Computed values

| Formula | Space group | Case | Theory | Density of states within about 0.2 eV of the Fermi level [states/eV per atom] |
|---|---|---|---|---|
| rhombohedral CoZnAsBr | R3m, rhombohedral | (11-20) slab, t_film = 3.5 Å | DFT-PBEsol | 0.604 |